DFT results

DFT-PBEsol predicts that ordered Mg$_{0.5}$Zn$_{0.5}$Se [P4/mmm] has an energy relative to the R-3m order of -5.584 meV/atom.

MACE-MPA-0 (machine-learned potential) gives ordered Mg$_{0.5}$Zn$_{0.5}$O [Fd$\bar{3}$m] an energy relative to the R-3m order of 0.221 meV/atom.

PET-OMat-S (machine-learned potential) gives Nb$_2$CN [Fd$\bar{3}$m] an energy relative to the R-3m order of 0.714 meV/atom.

PET-OMat-S (machine-learned potential) gives AuAg [Fd$\bar{3}$m] an energy relative to the R-3m order of 0.129 meV/atom.

PET-OMat-S (machine-learned potential) gives TiTaC$_2$ [P4/mmm] an energy relative to the R-3m order of -4.583 meV/atom.

DFT (LDA) predicts that NiFe [Fd$\bar{3}$m] (remark: doubtful: it includes the strain energy of another functional's geometry) has an energy relative to the R-3m order of 17.25 meV/atom.

DFT-PBEsol predicts that HfWC$_2$ [Fd$\bar{3}$m] (remark: doubtful: it includes the strain energy of another functional's geometry) has an energy relative to the R-3m order of 10.11 meV/atom.

MACE-MPA-0 (machine-learned potential) gives LiInTe$_2$ (lithium indium telluride) [P4/mmm] an energy relative to the R-3m order of 50.56 meV/atom.

DFT (LDA) gives ordered Ba$_{0.5}$Sr$_{0.5}$O [Imma] (P-1 order) an energy relative to the R-3m order of 17.82 meV/atom.

DFT-PBE gives B2 cobalt aluminide [Pm$\bar{3}$m] an energy relative to the R-3m order of -348.4 meV/atom.

MACE-MPA-0 (machine-learned potential) gives PdPt [Imma] an energy relative to the R-3m order of 4.824 meV/atom.

DFT-PBE gives PtAu [P4/mmm] (remark: doubtful: it includes the strain energy of another functional's geometry) an energy relative to the R-3m order of 52.44 meV/atom.